CdP2 in Pna21, Au substituting for Cd, 1 in 8 by PBEsol => substitution energy 0.7 eV
InN, chlorine at the nitrogen position (Cl_N), 1 out of 18 by r2SCAN+D3(BJ)+SOC (remark: doubtful: it includes the strain energy of another functional's geometry) => substitution energy 0.8 eV
rhombohedral ordered Y3Sc0.5Ga0.5N4 in R-3m, carbon at the nitrogen position (C_N) (site 2 of 4), 1 out of 24 by PBEsol => substitution energy 4.2 eV
triclinic Ge2Si3Sn2 in P1, arsenic at the silicon position (As_Si) (site 5 of 6), 1 out of 12 by HSE06 (remark: doubtful: it includes the strain energy of another functional's geometry) => substitution energy 0.4 eV
Sr2Pt3NiAl4 in C222, Hf substituting for Sr, 1 in 6 by rev-vdW-DF2 => substitution energy 1.1 eV
tetragonal Ge2SnYb2 in P4/mbm, aluminum at the germanium position (Al_Ge), 1 out of 12 by HSE06 (remark: doubtful: it includes the strain energy of another functional's geometry) => substitution energy 0.6 eV
tetragonal As2LaRh5Sr in P4/mmm, gadolinium at the lanthanum position (Gd_La), 1 out of 4 by PET-OMat-S (machine-learned potential) => substitution energy -0.1 eV
MgIn2Se4 in I-4, Te substituting for Se, 1 in 20 by MS1 (remark: doubtful: it includes the strain energy of another functional's geometry) => substitution energy 0.5 eV
trigonal Ge6SSe3Te2 in P3m1, bismuth at the tellurium position (Bi_Te) (site 2 of 2), 1 out of 6 by vdW-DF3-opt2 (remark: doubtful: it includes the strain energy of another functional's geometry) => substitution energy 1.1 eV
L12 MnNi3, molybdenum at the nickel position (Mo_Ni), 1 out of 24 by PBEsol (remark: doubtful) => substitution energy 0.4 eV
Li2CuAs in P-3m1, Zn substituting for Li, 1 in 36 by PBEsol => substitution energy 1.6 eV
tetragonal CaCuO2 in P4/mmm, nitrogen at the oxygen position (N_O), 1 out of 16 by r²SCAN => substitution energy 4.6 eV
tetragonal TiV in P4/nmm, hafnium at the titanium position (Hf_Ti), 1 out of 16 by TM (remark: doubtful: it includes the strain energy of another functional's geometry) => substitution energy 0.1 eV
orthorhombic Cu3SiY2 in Pmm2, indium at the silicon position (In_Si), 1 out of 4 by r2SCAN+SOC => substitution energy 0.8 eV
cubic RhSbSe in P213, tin at the antimony position (Sn_Sb), 1 out of 16 by TPSS (remark: doubtful: it includes the strain energy of another functional's geometry) => substitution energy 0.6 eV
Sc3Ni2Ga in P4/mmm, Mn substituting for Ni, 1 in 8 by r2SCAN+rVV10 => substitution energy 1.4 eV